First-principles data

With SevenNet-l3i5 (machine-learned potential), we obtain for Zr3PO (R-3) (ordered R-3 structure with 25% unlike-atom pairs) an average volume per atom of 17 Å³/atom.